Calculations on the reaction O-H* + Hf(NMe2)4 → O-Hf(NMe2)3* + HNMe2 (Hf(NMe2)4 = tetrakis(dimethylamido)hafnium) at a full inhibitor layer of butanoic acid (bound by nPrCOOH + OH* → C4H7O2* + H2O; 3.4 per nm²) on a-SiO2 (4.1 OH/nm²) (at a gas pressure of 10 Pa, in a 1.45 nm² simulation cell) with transition-state theory on r2SCAN+rVV10 (remark: not checked against measurements; an unconfirmed saddle; one patch of a glass that a learned potential made; the slab has a lower form; with estimated vibrations) yield a Arrhenius activation energy of the reaction from the adsorbed state (250 °C) of 1.17 eV, a log10 of the prefactor of the reaction from the adsorbed state in s⁻¹ (250 °C) of 10.1, a log10 of the rate constant of the reaction from the adsorbed state in s⁻¹ (250 °C) of -1.2, a log10 of the reverse rate constant in s⁻¹ (250 °C) of 2.4 and a log10 of the reaction probability per collision (250 °C) of -13.3.
Calculations on Sn in place of one Mo atom 1.4 Å below the Mo(100) surface with BEEF-vdW on rescaled rev-vdW-DF2 geometries (remark: the same calculation in rev-vdW-DF2 missed its lab check on pure metals) yield a substitution energy (Sn taken from solid α-Sn, Mo returned to solid Mo) of 0.51 eV and a segregation energy (from the like site 4.6 Å deep, negative if this site is favored) of -0.57 eV.
With transition-state theory on rev-vdW-DF2//r2SCAN+rVV10, we obtain for the reaction O-H* + WF6 → O-WF5* + HF on a-HfO2 (6.7 OH/nm²) (at a gas pressure of 10 Pa, in a 1.19 nm² simulation cell) (remark: this method missed its lab check on sticking probabilities; a higher saddle may lie on the way; a lower path may exist; one patch of a glass that a learned potential made) a log10 of the reverse rate constant in s⁻¹ (250 °C) of 7.3 and a log10 of the reaction probability per collision (250 °C) of 0.0.
With HSE06 ΔSCF on r2SCAN geometries, we obtain for an In atom (neighbours O at 2.06, 2.07, 2.09 and 2.36 Å; H at 1.78 Å; nearest metal Zn at 2.97 Å; 1.78 Å from the defect) at an O vacancy holding two H (charge 0; as two H on metals; the missing O was bonded to 2 In and 2 Zn; nearest metals In at 1.9 Å, In at 2.2 Å, Zn at 2.3 Å, Zn at 2.3 Å and Ga at 3.4 Å) in low-density non-crystalline InGaZnO4 (mass density 5.24 g/cm³) (remark: not checked against measurements; a learned potential made the glass) a core-level In 3d binding-energy shift (relative to its element's mean in the defect-free film) of -0.04 eV.
Calculations on a Zn atom (with a share of the trapped electrons; neighbours O at 1.99, 2.04 and 2.05 Å; nearest metal Zn at 2.37 Å; 2.03 Å from the defect) at interstitial H (charge -1; as a hydroxyl; nearest metals Zn at 2.0 Å, Zn at 2.2 Å, Zn at 2.6 Å, In at 2.6 Å and Zn at 2.7 Å) in amorphous indium zinc oxide with an atomic In:Zn ratio of 1:3 with r2SCAN meta-GGA (remark: a learned potential made the glass; it may ionize in a larger cell; metals trap two of the electrons, and in HSE06 such forms are almost never as stable as charge +1) yield a gain of s electrons in the atom's sphere (relative to the same atom without the defect) of 0.10.
Calculations on the Ni_Si defect in Si (charge -2, spin 1, about C3v symmetry, nucleus: Si with 4 Si at 2.36 to 2.37 Å, 3.8 Å from the atom with the most spin, mean of 6 alike) with r2SCAN on HSE06 geometries (remark: the isotropic part lacks core polarization) yield an isotropic ²⁹Si hyperfine coupling a of -16.2 MHz and an axial ²⁹Si hyperfine coupling b (A∥ = a + 2b) of -1.70 MHz.
Calculations on a full inhibitor layer of pivalic acid (bound by tBuCOOH → C5H9O2* + ½ H2) on clean Ru(0001) (3.8 molecules per nm² in a 1.57 nm² surface cell) with r2SCAN+rVV10 yield a work function of 3.74 eV.
Calculations on the aqueous cleavage of the Si-O bond of Si(OSi(OH)3)(OH)2-OSi(OH)3 (a cluster model of SiO2) by HF2⁻ (associative attack at 1 molar etchant, with 3 more water molecules included explicitly) with ωB97M-V/SMD//B3LYP-D4 (remark: this method missed its lab check) yield an electronic energy of the reactant complex relative to the separated reactants of -85.9 kJ/mol, an electronic energy of the first transition state relative to the separated reactants (Si-F forms and H transfer) of -54.6 kJ/mol, an electronic energy of the first intermediate relative to the separated reactants (adduct) of -73.6 kJ/mol, an electronic energy of the second transition state relative to the separated reactants (H transfer) of -55.6 kJ/mol, an electronic energy of the second intermediate relative to the separated reactants (adduct) of -56.8 kJ/mol and an electronic energy of the third transition state relative to the separated reactants (Si-O breaks) of -53.6 kJ/mol.